Compound, Space group, Case, lab value, Method, Remark, Result
amorphous Si3N4 with surface densities of 4.3 NH2 and 4.3 NH per nm², -, "reaction N-H* + HfCp(OMe)3 → N-Hf(OMe)3* + CpH (HfCp(OMe)3 = (cyclopentadienyl)trimethoxohafnium), lateral cell area: 1.16 nm²", -, r2SCAN+rVV10, its edge-sharing tetrahedra may be unusually reactive; one patch of a glass that a learned potential made; the slab has a lower form, length of the new Hf-N bond in the product 2.06 Å
HfZrO4, Pc, "F on O's site next to interstitial H, an ordered alloy, in its lowest form at each charge", -, HSE06, not checked against measurements, change in formation energy at a hydrostatic volume change of -1.5% (charge 0) 54 meV; change in formation energy at a hydrostatic volume change of +1.5% (charge 0) -54 meV; change in formation energy at +2% biaxial strain in the (001) plane (charge 0) -40 meV; change in formation energy at -1% strain under uniaxial stress along [100] (charge 0) -11 meV; change in formation energy at +1% strain under uniaxial stress along [100] (charge 0) 9 meV
"amorphous multicomponent oxide with In, Ga and Zn cations in a mole ratio of 3:1:1", -, "O atom (bonded to 3 In and 1 Ga; 3.34 Å from the defect) at interstitial H (charge +1; as a hydroxyl; nearest metals In at 2.4 Å, In at 2.8 Å, Zn at 2.8 Å, In at 2.8 Å and In at 2.9 Å)", -, LAK on r2SCAN geometries, such values missed their lab check; a learned potential made the glass, quadrupole coupling C_Q of ¹⁷O -2.00 MHz
Al, Fm-3m, "(331) surface, unreconstructed, vicinal to (111)", Al (Fm-3m): work function 4.28 eV (clean metal electrode), LDA on rescaled PBEsol geometries, not checked against measurements, work function 4.18 eV
non-crystalline SiO2 with 4.1 surface OH per nm², -, "reaction OH* + MeSO3H → O3SMe* + H2O (surface group's replacement), 1.45 nm² slab cell", -, RPBE//r2SCAN+rVV10, not checked against measurements; one patch of a glass that a learned potential made, "adsorption energy before reaction (negative if bound) -0.27 eV; reaction energy (from the separated reactants to the separated products) 0.00 eV; reaction energy (from the separated reactants to the separated products, at the best site found) 0.07 eV; reaction energy (from the separated reactants to the adsorbed products, before desorption) -0.22 eV; desorption energy of the gaseous product 0.22 eV"
HfO2, Pca21, "titanium atom occupying a hafnium lattice site, overall spin moment 1 μB when the defect charge is -1, 2 μB when it is -2", -, r2SCAN, -, mass-weighted displacement ΔQ between the charge states (-1/-2) 1.33 amu^½ Å; largest displacement of an atom between the charge states (-1/-2) 0.11 Å
α-PbO2-type TiO2 with 6 Hf substituted for Ti per 8 formula units, -, "one quasi-random cell, stress-free, space group Pc", -, HSE06 on r2SCAN+rVV10 geometries, not checked against measurements; the α-PbO2-type cell's phonons weren't tested, calculated band gap 5.13 eV
clean tungsten (110) surface, -, "MoOCl4 adsorbed on a full inhibitor layer of ethanol (bound by EtOH → C2H5O* + ½ H2; 6.7 per nm²), less one molecule per cell,, lateral cell area: 1.48 nm²", -, rev-vdW-DF2//r2SCAN+rVV10, "not checked against measurements; the inhibitors move aside, over an unknown barrier; the reference layer relaxed to a lower form", molecular adsorption energy (negative if bound) -3.63 eV
Ag segregated at the Σ7 (21-30)[0001] symmetric tilt grain boundary in hcp Ru, -, 1 solute atom per 0.61 nm², -, RPBE, only its sign in r2SCAN was checked against measurements; the host has moments that may be an artifact, Rice-Wang change in the work of separation per solute atom (negative if embrittling) (solute left where the cleavage finds it) -0.51 eV
gaseous GeH2(NCMe), -, name: (acetonitrile)dihydridogermanium, -, ωB97X-D3(BJ), -, zero-point energy 1.658 eV
AlI* on γ-TiAl(110) with Al termination, -, -, -, r2SCAN+rVV10//rev-vdW-DF2, the same calculation in rev-vdW-DF2 missed its lab check; the slab's lower magnetic state isn't used, "adsorption energy (negative if bound) -2.95 eV; formation energy (against Al(s), HI(g) and H2(g)) -2.10 eV"
[Mg(NH3)(OH)(H2O)4]⁺ cation in water, -, "octahedral, S = 0", -, B3LYP-D4/C-PCM with 12 explicit outer waters, -, mean bond length from Mg to ammonia 2.182 Å; mean bond length from Mg to hydroxide 2.031 Å; mean bond length from Mg to water 2.147 Å; number of hydrogen bonds donated to the outer waters 9; number of hydrogen bonds accepted from the outer waters 6
gas-phase dissociation Si(vinyl)Cl3 → SiCl3 + C2H3, -, -, -, CCSD(T)//ωB97X-D3(BJ), not checked against measurements, bond dissociation energy at 0 K 4.33 eV
underdense amorphous InGaZnO4 of density 4.75 g/cm³, -, "O atom (bonded to 2 In and 1 Ga; 3.16 Å from the defect) at an O vacancy (charge +2; the missing O was bonded to 3 In and 1 Ga; nearest metals In at 2.0 Å, Ga at 2.2 Å, In at 2.4 Å, In at 2.8 Å and Zn at 3.5 Å)", -, LAK on r2SCAN geometries, such values missed their lab check; a learned potential made the glass, quadrupole coupling C_Q of ¹⁷O 4.03 MHz
clean TiN(100) vs. a-SiO2 with 4.1 OH/nm², -, "initial uptake of bis(cyclopentadienyl)dihydridomolybdenum after the inhibitor (dimethylamino)trimethylsilane (100 Pa; a layer with a one-molecule gap in each cell wherever it stays), precursor pressure at the surface 10 Pa", -, transition-state theory on rev-vdW-DF2//r2SCAN+rVV10 (no better than guessing on published processes), "this method missed its lab check on sticking probabilities; first steps on ideal surfaces, not a film's selectivity; one patch of a glass that a learned potential made; the slab has a lower form; this approach missed its lab check on selectivity; uptake on SiO2 is rough; uptake on TiN(100) may be too high", log10 of the uptake rate on TiN(100) over that on SiO2 (150 °C) 26.5; log10 of the uptake rate on TiN(100) over that on SiO2 (250 °C) 22.2
CoCp2 adsorbed on bare RuAl(110), -, "coverage 1.00 per nm², reacted: split into CoC10H8 (on Ru) and 2 × H (on Ru), 2 C-H bonds opened", -, r2SCAN+rVV10, this method missed its lab check; other products may be lower, reactive adsorption energy from the gas (negative if exothermic) -3.46 eV